HSE06 predicts that chlorine on the oxygen site next to nitrogen on the oxygen site in baddeleyite (ZrO$_2$) (charge +3, spin 1/2, on the O site with 3 Zr at a mean 2.09 Å and the O site with 3 Zr at a mean 2.09 Å, about C1 symmetry, nucleus: O with 3 Zr at 2.07 to 2.14 Å, 2.7 Å from the atom with the most spin) has an isotropic ¹⁷O hyperfine coupling a of -9.22 MHz, an axial ¹⁷O hyperfine coupling b (A∥ = a + 2b) of -4.90 MHz, a quadrupole coupling eQVzz/h of ¹⁷O of -1.03 MHz, a field-gradient asymmetry η of 0.35, a net spin on the atom (in its Voronoi cell) of 0.028 electrons and a net s spin on the atom (in its PAW sphere) of 0.001 electrons. HSE06 gives lithium on the magnesium site next to sodium on the magnesium site in periclase (MgO) (charge 0, spin 1, about C2v symmetry, nucleus: O with 4 Mg at 2.03 to 2.15 Å and 1 Na at 2.27 Å, with the most spin, mean of 2 alike) (remark: HSE06, which gave the structure, may spread the hole too far) an isotropic ¹⁷O hyperfine coupling a of -17.0 MHz, an axial ¹⁷O hyperfine coupling b (A∥ = a + 2b) of -54.4 MHz, a quadrupole coupling eQVzz/h of ¹⁷O of -14.3 MHz, a field-gradient asymmetry η of 0.07, a net spin on the atom (in its Voronoi cell) of 0.719 electrons and a net s spin on the atom (in its PAW sphere) of 0.010 electrons.